With SevenNet-0 (machine-learned potential), we obtain for the (100) surface of CaRh2GeP [I4mm] (10.1 Å film) a surface formation energy of 1.00 J m⁻².
With HSE, we obtain for Al8C2S7O [Cm] a volume of 18.6 A^3/atom.
With HSE, we obtain for a (110)-oriented surface of BiAu<sub>4</sub>Pd<sub>5</sub> [P4/mmm] (9.5 Å slab) a calculated energy band gap of 0.00 eV.
Calculations on Sc<sub>2</sub>Se<sub>3</sub> [P2<sub>1</sub>/m] with PET-OMat-S (machine-learned potential) (remark: without LO-TO splitting) yield a top zone-centre optical mode of 299 cm^-1.
With PET-OMat-S (machine-learned potential), we obtain for W<sub>5</sub>Nb<sub>3</sub>Ta [Imm2] a bulk modulus of 235 GPa.
With r²SCAN, we obtain for Nb<sub>3</sub>TiC<sub>2</sub>Sn<sub>2</sub> [P3m1] an electronic density of states near the Fermi level (within about 0.4 eV) of 0.507 states/eV per atom.
Calculations on Pb<sub>4</sub>SO<sub>7</sub> [R3] with GGA-PBEsol (remark: doubtful: the average over energy may be far from the value at the Fermi level itself, and can even change the other way) yield an electronic density of states near the Fermi level (within about 0.4 eV) of 0.462 states/eV per atom.
With N12, we obtain for Zr<sub>3</sub>Hf<sub>2</sub>C<sub>2</sub>N<sub>3</sub> [I4/mmm] (remark: doubtful: it includes the strain energy of another functional's geometry) an E<sub>f</sub> of -1.42 eV atom⁻¹.
Calculations on the neutral Ge vacancy (site 4 of 4) in ordered Sn<sub>0.3</sub>Ge<sub>0.7</sub> [I-4m2] (30-atom cell, Ge-rich growth conditions) with GGA-PBEsol yield an E<sub>form</sub> of 0.57 eV.
With WC, we obtain for a (110)-oriented surface of Na<sub>3</sub>BrI<sub>2</sub> [I4/mmm] (9.4 Å slab) an E<sub>vac</sub> − E<sub>CBM</sub> of 2.35 eV.
Calculations on Ni incorporated on the Rh sublattice in CsCl-type InRh (6.25% Ni doping) with r²SCAN yield an a-axis lattice constant of 3.200 angstrom, a ⟨d⟩ from the doped site to its 8 NNs of 2.747 angstrom and a relative change in volume per atom of -0.352 %.
With r²SCAN, we obtain for the (010) surface of CrGa2Sb2 [Ibam] (17.5 Å film) a surface formation energy of 0.48 J m⁻².
Calculations on Ni<sub>4</sub>Pt<sub>3</sub>PdFe<sub>4</sub>Co<sub>4</sub> [C2/m] with r²SCAN yield a net magnetic moment μ of 1.54 μ_B/atom.
With GGA-PBEsol, we obtain for a (001)-oriented surface of Ni<sub>2</sub>Nb [I4/mmm] (3.9 Å slab) a calculated energy band gap of 0.00 eV.
Calculations on Si incorporated on the B sublattice in YbBO<sub>3</sub> [R-3c] (1 of 8 replaced) with GGA-PBEsol yield a substitution energy of 2.00 eV.
With r²SCAN, we obtain for Ag incorporated on the Au sublattice (next to 6 Al and 4 Au) in Al<sub>2</sub>Au<sub>3</sub> [Pnma] (1 of 24 replaced) a substitution energy of 0.76 eV.